When H at the Σ3 (111)[1-10] symmetric tilt grain boundary in fcc Ir (one solute atom per 0.77 nm²) is calculated with r2SCAN (remark: not checked against measurements), the free-surface segregation energy from an interstitial site in bulk Ir (negative if bound), solute left where the cleavage finds it is -1.52 eV.